Simulation summary

compound, space group, system, theory, remark, result
rhombohedral indium gallium zinc oxide, R3m, "As dopant on a Ga site, modeled as ordered, 1 x 10^20 defects per cm^3 of charge +2, ignoring phonon scattering by free carriers, mean over all directions", PBEsol (partly with r2SCAN force constants) + T-matrix and Boltzmann transport, "the same calculation in r2SCAN missed its lab check on dopants that give free carriers; the defect's scattering is probably a little low; the real, disordered material conducts heat much less well", κ_L at 200 K 34.9 W/m-K; κ_L at 400 K 15.0 W/m-K; κ_L at 600 K 9.52 W/m-K
"MeCHO adsorbed on 4H-SiC(0001), with one OH on each top Si atom", -, "coverage 1.02 per nm², intact", r2SCAN+rVV10, an idealized termination, distortion energy of the surface on adsorption 0.19 eV; adsorbate distortion energy 0.01 eV; E_int between the deformed adsorbate and surface -0.58 eV; nonlocal correlation contribution to the adsorption energy (dispersion) -0.18 eV
Si(100)-(2×1):F with one F on each dimer atom, -, "etch step (*Ge)(*Si)SiF2 + F2(g) → (*Si)SiF3 + *GeF (F2 breaking the Si-Ge back bond; once the site has reacted with 1 F2; Ge in place of one of the site's Si neighbours), 1.18 nm² supercell", r2SCAN+rVV10, "a ligand bridges two atoms, which the equation doesn't show", "ΔE_ZPE for the reaction, from isolated reactants to product 0.07 eV"
"SiO2(101) (α-cristobalite, single SiOH: 4.9 nm⁻²)", -, "O atom (in a molecule with no bond to the surface; bonded to 2 H; accepting 2 H bonds from O, donating an H bond to O) of intact adsorbed H2O, surface coverage 0.61 nm⁻²", r2SCAN ΔSCF on r2SCAN+rVV10 geometries, not checked against measurements, "XPS chemical shift of O 1s vs. O bonded to 2 H in H2O(g) -0.10 eV; O 1s BE shift, initial-state part (reference: O bonded to 2 H in gas-phase H2O) 1.35 eV; final-state term of ΔBE(O 1s) vs. gas-phase H2O (reference O bonded to 2 H) -1.45 eV"
aluminum arsenide, -, Si dopant on an As site, r2SCAN, -, silicon Bader net charge at a total defect charge of -1 -2.44 e
gas-phase reaction B(iBu)3 → BH(iBu)2 + Me2C=CH2, -, -, transition-state theory on ωB97M(2)//ωB97M-V, not checked against measurements, log10 of the high-pressure-limit rate constant in s⁻¹ at 200 °C -0.2; log10 of the high-pressure-limit rate constant in s⁻¹ at 300 °C 2.2; log10 of the high-pressure-limit rate constant in s⁻¹ at 400 °C 3.8
N/Al(111) with 14.5 N atoms nm⁻² adsorbed on the originally clean surface, -, "reaction N(g) → N(surface), 0.83 nm² supercell", rev-vdW-DF2//r2SCAN+rVV10, "r2SCAN+rVV10 missed its lab check; a rebuilt layer, which a real surface needn't reach", mean energy of reaction for building up this coverage from zero -7.20 eV
6-atom Cu cluster on clean beta-phase Si3N4(0001), -, "most favorable adsorption geometry found, cluster unreacted with the surface", PBEsol, "the same calculation in r2SCAN+rVV10 missed its lab check; the program warned about an electronic state; the surface is metastable, as it has a lower form", E_(N−1) + E_1 − E_N (adsorbed clusters and isolated adatom) 0.11 eV
6-cation-layer rutile (P42/mnm) TiO2(101) slab in vacuum, -, "in-plane lattice: relaxed, reference area: as cut, surfaces: bare", LDA on r2SCAN+rVV10 geometries, not checked against measurements; these methods wrongly put other TiO2 phases below rutile, excess energy over the rutile-type (P42/mnm) bulk crystal 353.3 meV per cation
cubic Mo3Al, Pm-3n, Cu dopant on an Al site, r2SCAN + defect scattering theory, not checked against measurements, residual resistivity per atomic percent in the dilute limit 5.71 μΩ cm per at.%
the third transition state in the aqueous cleavage of the Zr-N bond of Zr(OH)3-NH2 (a cluster model of the oxidised surface of a nitride of Zr) by H3PO4, -, "3 further explicit waters, etchant at 1 mol/L, a path on which the metal first binds the new group; at this point: Zr-N breaks and H transfer", ωB97M-V/SMD//B3LYP-D4, -, Wiberg bond index of the Zr–N bond to the leaving group 0.10; intrinsic atomic orbital partial charge on the central zirconium atom 1.74 e; IAO partial charge of the leaving nitrogen atom -0.84 e
decomposition of the HBr adsorbate to Br and H adatoms on aluminum-terminated Al3Ti(110), -, -, rev-vdW-DF2, not checked against measurements, ΔE_rxn (species adsorbed separately) -1.41 eV